DFT results

MVS run on NiCoTa(100) slab [I4mm], 7.8 Å thick film (remark: doubtful) finished: work function = 4.1 eV
r2SCAN run on Pt₂Hf, film, in (101) orientation,, ~13 Å slab cut parallel to {301} of the tetragonal parent structure, with Ni occupying the outermost Pt sites finished: work function = 4.5 eV
r²SCAN+SOC run on PdSr₂Ba(001) slab [Cmcm], 5.2 Å thick film finished: work function = 2.4 eV
EV93 run on PdMoTi₂(110) slab [Fm-3m], 6.6 Å thick film finished: work function = 3.9 eV
r2SCAN run on AgPd₆Fe₂, film, in (001) orientation,, thickness: approx. 8 Å, indexing: ordered cell, substitution: Ni for outermost Fe finished: work function = 4.6 eV
r2SCAN run on Mo₃NbTi₂(010) slab [Amm2], 8.7 Å thick film finished: work function = 4.4 eV
r2SCAN run on Ag₂BaGe₂, film, in (100) orientation,, approximately 9 Å thick, with Cu on the outermost Ag sites finished: work function = 3.5 eV
r2SCAN run on Al₄CoTi(010) slab [Amm2], 3.9 Å thick film finished: work function = 4.3 eV
PBEsol run on IrFe₇(100) slab [I4/mmm], 10.1 Å thick film finished: work function = 5.0 eV
v2-sregTM run on AgPdYMg(110) slab [F-43m], 16.8 Å thick film finished: work function = 3.5 eV
PBEsol run on CaAuAl [P-62m], (10-10) surface, 18.5 Å film finished: work function = 2.8 eV
HSE06 run on Al₃NiRh₂Zr₂Hf(010) slab [Amm2], 12.1 Å thick film finished: work function = 3.7 eV
r²SCAN+rVV10 run on Ni₄Co₃Fe₂(001) slab [C2/m], 10.5 Å thick film finished: work function = 4.7 eV
HSE06 run on Mg4La2PtAg [Amm2], (010) surface, 8.8 Å film finished: work function = 3.2 eV
vdW-DF3-opt1 run on In₂AgNi₂(11-20) slab [P3m1], 8.6 Å thick film finished: work function = 4.6 eV
HSE06+D3(BJ) run on TiSbSe₄ [C2/m], nanosheet, 2 monolayers finished: work function = 5.7 eV
r²SCAN+SOC run on Cu₆Ag(110) slab [Immm], 10.5 Å thick film finished: work function = 4.7 eV
PBEsol run on Ni₄Ru(110) slab [I4/m], 7.9 Å thick film finished: work function = 4.7 eV
r2SCAN run on Ir₃Si(101) slab [I4/mcm], 4.4 Å thick film finished: work function = 5.1 eV
PBEsol run on InAuPd(11-20) slab [R-3m], 6.6 Å thick film finished: work function = 4.6 eV
r²SCAN+rVV10 run on Ni₂Cr(001) slab [I4/mmm], 16.0 Å thick film finished: work function = 4.5 eV
r2SCAN run on YCu2Si2, (100) film, about 8 Å thick, with Au for the outermost Cu finished: work function = 4.4 eV
PBEsol run on Heusler SnPd₂Sc(110) slab [Fm-3m], 9.2 Å thick film finished: work function = 4.0 eV
LDA run on Zr₃Hf₂N₄(10-11) slab [P-3m1], 8.2 Å thick film finished: work function = 3.2 eV
r2SCAN run on IrZr₂P(010) slab [P2₁/m], 3.8 Å thick film finished: work function = 3.6 eV
vdW-DF-C09 run on Sn₄NiIr(101) slab [P4/mmm], 10.9 Å thick film finished: work function = 4.2 eV
r²SCAN+D3(BJ)+SOC run on GaZn₂Ti₃(110) slab [P4/mmm], 7.9 Å thick film finished: work function = 4.0 eV
PBEsol run on CuCo₄(101) slab [I4/m], 8.9 Å thick film finished: work function = 4.3 eV
r2SCAN run on Mg5Y [R32], (10-10) surface, 6.4 Å film finished: work function = 3.7 eV
LDA run on CoIr₃Ru, film, in (001) orientation,, thickness: approx. 10 Å, indexing: ordered cell, substitution: Rh for outermost Ir finished: work function = 5.2 eV
PBEsol run on Mo6Ag [Fmmm], (010) surface, 10.9 Å film finished: work function = 4.6 eV
PBEsol run on SnTe(11-20) slab [P6₃/mmc], 10.8 Å thick film finished: work function = 4.2 eV; vs lab value: SnTe (cubic, Fm-3m): work function 5.4 eV (298 K)